the gas-phase protolysis Ta(CH3)3Cl2 + PH3 → Ta(CH3)2(PH2)Cl2 + CH4; CCSD(T)//ωB97X-D3(BJ) (remark: the same calculation in ωB97M-V missed its lab check on transition metals' reaction enthalpies); reaction enthalpy at 298 K: -44.4 kJ/mol